Calculated properties

| compound | symmetry | case | functional | remark | result |
|---|---|---|---|---|---|
| CsCO3 | R-3c | - | DFT-PBEsol | - | lowest zone-centre optic mode frequency (negative when imaginary) 23.85 1/cm; reflectance (589 nm) 0.040 %; real refractive index (589 nm) 0.965; absorption index k at 589 nm 0.018; real refractive index (193 nm) 1.723; absorption index k at 193 nm 0.037 |
| NO2 | Im-3 | P = 1 GPa | r2SCAN+D3(BJ) | - | lowest zone-centre optic mode frequency (negative when imaginary) 72.73 1/cm |
| MgCd2SeSTe | Cm | (001) plane strained biaxially by +2% | DFT-PBEsol | - | lowest zone-centre optic mode frequency (negative when imaginary) 46.66 1/cm |
| Sc4SiO8 | C2/m | - | SevenNet-l3i5 (machine-learned potential) | - | lowest zone-centre optic mode frequency (negative when imaginary) -201.5 1/cm |
| ordered W0.5Mo0.5S2 | P-6m2 | - | rVV10 | - | lowest zone-centre optic mode frequency (negative when imaginary) 26.87 1/cm |
| ZrPt3S8 | P-3m1 | - | DFT (LDA) | - | lowest zone-centre optic mode frequency (negative when imaginary) -132.3 1/cm |
| solid hydrogen peroxide (HO) | - | (110) plane strained biaxially by +1.6% | DFT (LDA) | - | lowest zone-centre optic mode frequency (negative when imaginary) 126.8 1/cm |
| Li2Be2PAs | P-6m2 | - | PET-OMat-S (machine-learned potential) | - | lowest zone-centre optic mode frequency (negative when imaginary) 89.79 1/cm; lattice thermal conductivity at 300 K, averaged over x, y and z 3.464 W/(m·K); κ_ph(300 K) perpendicular to the c axis 4.783 W/(m·K); lattice thermal conductivity κ_L along c at 300 K 0.825 W/(m·K); mean phonon thermal conductivity κ_ph at 300 K, excluding phonon-isotope scattering 3.478 W/(m·K) |
| Y2NiZnSi2 | Pmm2 | at 10 GPa | DFT-r2SCAN | doubtful: the cell's symmetry or starting geometry may have kept it from a lower structure | lowest zone-centre optic mode frequency (negative when imaginary) 125.3 1/cm |
| NiSnIn | Imma | - | DFT-PBEsol | - | lowest zone-centre optic mode frequency (negative when imaginary) -41.45 1/cm |
| SnPbBe2SeTe3 | Pm | - | DFT-PBEsol | - | lowest zone-centre optic mode frequency (negative when imaginary) 31.26 1/cm |
| SiGe | P3m1 | at 4.5 GPa | GFN1-xTB (tight binding) | - | lowest zone-centre optic mode frequency (negative when imaginary) 46.27 1/cm |
| β-Cr2P2O7 | - | - | MACE-MPA-0 (machine-learned potential) | not the ground state | lowest zone-centre optic mode frequency (negative when imaginary) 37.16 1/cm |
| Cs2MoOF5 | I4mm | - | DFT-PBEsol | - | lowest zone-centre optic mode frequency (negative when imaginary) 40.31 1/cm |
| SrZnGa4 | P6/mmm | - | PET-OMAD-S (machine-learned potential) | - | lowest zone-centre optic mode frequency (negative when imaginary) 31.93 1/cm |
| WOF4 | I4 | - | vdW-DF-cx | - | lowest zone-centre optic mode frequency (negative when imaginary) 115.0 1/cm |